[DFT-r2SCAN] GaB4P5 (Imm2), Al on the B site (site 1 of 2), 1 in 12: lattice constant a = 3.366 Å, lattice parameter b = 17.04 Å, lattice parameter c = 4.776 Å, average nearest-neighbor distance at the 4-coordinate dopant site = 2.274 Å, per-atom volume change ΔV/V_0 = 4.193 %
[rev-vdW-DF2] SbTe (P-3m1): lattice constant a = 4.342 Å, lattice parameter c = 23.76 Å; vs expt.: a = 4.26, c = 23.9 Å (BiSe type)
[DFT-r2SCAN] MnCoGe (Cmcm): lattice constant a = 4.067 Å, lattice parameter b = 7.045 Å, lattice parameter c = 5.332 Å, ρ = 8.108 g/cm^3, average nearest-neighbor distance = 2.454 Å, average distance between Mn and its 14 nearest neighbours = 2.695 Å
[DFT-r2SCAN] Cu3Nb2O8 (P-1), Ir on the Cu site (site 1 of 2), 1 in 6 (remark: not the ground state): lattice constant a = 5.287 Å, lattice parameter b = 5.741 Å, lattice parameter c = 5.832 Å, average nearest-neighbor distance at the 4-coordinate dopant site = 2.001 Å, per-atom volume change ΔV/V_0 = -2.372 %
[DFT-r2SCAN] Co3AgCu3 (I4mm), Li on the Cu site (next to 4 Co and 8 Cu), 1 in 15: lattice constant a = 2.603 Å, lattice parameter c = 25.01 Å, average nearest-neighbor distance at the 12-coordinate dopant site = 2.563 Å, per-atom volume change ΔV/V_0 = 0.117 %
[DFT-r2SCAN] Ta4TiC5 (R-3m), B on the C site (site 2 of 3), 1 in 20: lattice constant a = 3.145 Å, lattice parameter c = 38.43 Å, average nearest-neighbor distance at the 6-coordinate dopant site = 2.242 Å, per-atom volume change ΔV/V_0 = 0.407 %
[DFT-r2SCAN] Sr2Au4Ga3Al (C222), Ag on the Au site (site 3 of 3), 1 in 12: lattice constant a = 6.285 Å, lattice parameter b = 6.338 Å, lattice parameter c = 10.70 Å, average nearest-neighbor distance at the 5-coordinate dopant site = 2.652 Å, per-atom volume change ΔV/V_0 = 0.158 %
[r2SCAN+D3(BJ)] HfZrSe3Te (P-3m1), P on the Se site (site 1 of 3), 1 in 18: lattice constant a = 3.811 Å, lattice parameter c = 25.05 Å, average nearest-neighbor distance at the 3-coordinate dopant site = 2.536 Å, per-atom volume change ΔV/V_0 = -1.653 %
[DFT-r2SCAN] InGaN2 (R3m), C substituting for N (next to 1 Ga and 3 In), 1 in 14: lattice constant a = 3.359 Å, lattice parameter c = 16.70 Å, average nearest-neighbor distance at the 4-coordinate dopant site = 2.085 Å, per-atom volume change ΔV/V_0 = 0.662 %
[DFT-r2SCAN] Y6GeP2Se3 (P-1): lattice constant a = 4.063 Å, lattice parameter b = 8.189 Å, lattice parameter c = 9.139 Å
[DFT-r2SCAN] SrScPO (Pmc21): lattice constant a = 4.508 Å, lattice parameter b = 6.888 Å, lattice parameter c = 6.120 Å
[DFT-r2SCAN] LaAgCdP2 (P3m1), Mg on the Ag site, 1 in 9: lattice constant a = 4.298 Å, lattice parameter c = 7.053 Å, average nearest-neighbor distance at the 7-coordinate dopant site = 2.820 Å, per-atom volume change ΔV/V_0 = 0.132 %
[DFT-r2SCAN] alpha-NiMoO4 (C2/m), Al substituting for Ni (site 1 of 2), 1 in 4: lattice constant a = 9.485 Å, lattice parameter b = 8.609 Å, lattice parameter c = 7.646 Å, average nearest-neighbor distance at the 6-coordinate dopant site = 1.924 Å, per-atom volume change ΔV/V_0 = -2.045 %
[DFT-r2SCAN] Mg2RhNiSb2 (C2/c): lattice constant a = 8.545 Å, lattice parameter b = 12.41 Å, lattice parameter c = 6.001 Å
[DFT-r2SCAN] RbScTl2I6 (R3): lattice constant a = 8.581 Å, lattice parameter c = 21.98 Å
[DFT-r2SCAN] Ga2Al2AsSb3 (Cm): lattice constant a = 7.383 Å, lattice parameter b = 4.266 Å, lattice parameter c = 14.08 Å, ρ = 4.745 g/cm^3, average nearest-neighbor distance = 2.588 Å, average distance between As and its 4 nearest neighbours = 2.547 Å
[DFT-HSE06] K2CuVS4 (Fddd), Cl on the S site, 1 in 16: lattice constant a = 5.510 Å, lattice parameter b = 13.12 Å, lattice parameter c = 22.90 Å, average nearest-neighbor distance at the 2-coordinate dopant site = 2.676 Å, per-atom volume change ΔV/V_0 = 1.673 %
[DFT-r2SCAN] Hf4SeS (P-6m2), Cl on the S site, 1 in 4: lattice constant a = 3.397 Å, lattice parameter c = 12.09 Å, average nearest-neighbor distance at the 6-coordinate dopant site = 2.707 Å, per-atom volume change ΔV/V_0 = 0.081 %
[DFT-r2SCAN] Na3TaS4 (I-42m), Cd on the Na site (site 1 of 2), 1 in 15: lattice constant a = 6.132 Å, lattice parameter c = 11.86 Å, average nearest-neighbor distance at the 4-coordinate dopant site = 2.664 Å, per-atom volume change ΔV/V_0 = -0.776 %
[DFT-r2SCAN] MgHg2ZnS4 (P3m1): lattice constant a = 4.041 Å, lattice parameter c = 13.30 Å
[DFT-r2SCAN] alpha-SnS (Pnma), Ni substituting for Sn, 1 in 16: lattice constant a = 11.34 Å, lattice parameter b = 3.918 Å, lattice parameter c = 4.584 Å, average nearest-neighbor distance at the 3-coordinate dopant site = 2.218 Å, per-atom volume change ΔV/V_0 = -0.747 %
[DFT-r2SCAN] Hf2ZrNbN4 (I-4m2): lattice constant a = 4.515 Å, lattice parameter c = 9.030 Å
[DFT-r2SCAN] ScAs (P63/mmc), Hf substituting for Sc, 1 in 16: lattice constant a = 3.862 Å, lattice parameter c = 12.90 Å, average nearest-neighbor distance at the 6-coordinate dopant site = 2.728 Å, per-atom volume change ΔV/V_0 = -0.449 %
[DFT-r2SCAN] ZrSiO4 (I41/amd), Cd substituting for Si, 1 in 6: lattice constant a = 6.679 Å, lattice parameter c = 6.096 Å, average nearest-neighbor distance at the 4-coordinate dopant site = 2.144 Å, per-atom volume change ΔV/V_0 = 3.394 %
[DFT-HSE06] H2FePO5 (C2/c), N on the O site (next to 2 H), 5% N (remark: not the ground state): lattice constant a = 6.702 Å, lattice parameter b = 7.859 Å, lattice parameter c = 7.410 Å, average nearest-neighbor distance at the 2-coordinate dopant site = 1.039 Å, per-atom volume change ΔV/V_0 = -0.215 %
[DFT-r2SCAN] SnGeSi (I-4m2): lattice constant a = 4.164 Å, lattice parameter c = 17.72 Å
[DFT-r2SCAN] Ba4As (R-3m), La substituting for Ba (12-fold site), 1 in 28: lattice constant a = 9.256 Å, lattice parameter c = 11.33 Å, average nearest-neighbor distance at the 12-coordinate dopant site = 4.520 Å, per-atom volume change ΔV/V_0 = -0.970 %
[DFT-r2SCAN] Mg2Pd9In (P4/mmm), Sn on the In site, 1 in 4: lattice constant a = 3.971 Å, lattice parameter c = 11.77 Å, average nearest-neighbor distance at the 12-coordinate dopant site = 2.810 Å, per-atom volume change ΔV/V_0 = 0.012 %
[DFT-r2SCAN] Ca3ReO6 (P21/c): lattice constant a = 5.499 Å, lattice parameter b = 5.811 Å, lattice parameter c = 9.677 Å
[DFT-r2SCAN] Zr2Ti2GeSi (P4mm), Al on the Si site, 1 in 4: lattice constant a = 3.827 Å, lattice parameter c = 7.398 Å, average nearest-neighbor distance at the 9-coordinate dopant site = 2.789 Å, per-atom volume change ΔV/V_0 = 1.050 %
[DFT-r2SCAN] Zn4HfSnO8 (P2/m), N substituting for O (next to 2 Sn and 2 Zn), 1 in 16: lattice constant a = 5.212 Å, lattice parameter b = 3.252 Å, lattice parameter c = 9.651 Å, average nearest-neighbor distance at the 4-coordinate dopant site = 2.100 Å, per-atom volume change ΔV/V_0 = 0.525 %
[DFT-HSE06] petedunnite (CaZnSi2O6) (C2/c), Sb on the Si site, 1 in 8: lattice constant a = 10.33 Å, lattice parameter b = 9.047 Å, lattice parameter c = 5.412 Å, average nearest-neighbor distance at the 4-coordinate dopant site = 2.017 Å, per-atom volume change ΔV/V_0 = 6.016 %